DFT results

1. SrGaAlS4 (No. 125): LDA energy of formation -1.43 eV per atom
2. KSeO4 (No. 2): HSE energy of formation -0.94 eV per atom
3. Mn3VSe8 (P-3m1): HSE (remark: doubtful: it includes the strain energy of another functional's geometry) energy of formation -0.60 eV per atom
4. Mo2Al (No. 164): vdW-DF2 energy of formation -0.16 eV per atom
5. BeCdSSe (No. 160): PET-MAD-S 1.6 (machine-learned potential) energy of formation -0.76 eV per atom
6. CuSiSbS (R3m): AM05 (remark: doubtful: it includes the strain energy of another functional's geometry) energy of formation -0.10 eV per atom
7. W4Ag (I4/m): HSE (remark: doubtful: it includes the strain energy of another functional's geometry) energy of formation 0.57 eV per atom
8. CsRb3Te2 (P-4m2): LDA energy of formation -1.02 eV per atom